Calculations on tetragonal CuFe2NiPt4 (space group P4/mmm) (1 + 1 superlattice) with r2SCAN (remark: not the ground state) yield a N(E) within ~0.4 eV of EF of 0.623 states/eV per atom, a near-EF spin polarization of -54.43 % and a highest spin magnetic moment among all atomic sites of 3.461 μ_B. Calculations on hexagonal CoFe (space group P-6m2) with RPBE yield a N(E) within ~0.4 eV of EF of 1.695 states/eV per atom and a near-EF spin polarization of 27.68 %. Calculations on trigonal ordered NbS0.5Se0.5Te (space group P3m1) with rev-vdW-DF2 (remark: doubtful) yield a N(E) within ~0.4 eV of EF of 0.772 states/eV per atom. Calculations on CuPt-ordered GaAs0.5Sb0.5 with AM05 yield a N(E) within ~0.4 eV of EF of 0.029 states/eV per atom. Calculations on tetragonal Ru2TaTi (space group P4/mmm) with PBE (remark: doubtful) yield a N(E) within ~0.4 eV of EF of 0.763 states/eV per atom. Calculations on orthorhombic CoFeNi2Pd2Pt2 (space group Pmmm) (2 + 2 superlattice) with PBEsol yield a N(E) within ~0.4 eV of EF of 1.203 states/eV per atom, a near-EF spin polarization of -59.10 % and a highest spin magnetic moment among all atomic sites of 3.175 μ_B. Calculations on rhombohedral SSeTa (space group R3m) (2 + 2 superlattice) with rev-vdW-DF2 yield a N(E) within ~0.4 eV of EF of 0.542 states/eV per atom. With AM05, we obtain for hexagonal ClLiNTa (space group P-6m2) (remark: doubtful) a N(E) within ~0.4 eV of EF of 0.400 states/eV per atom.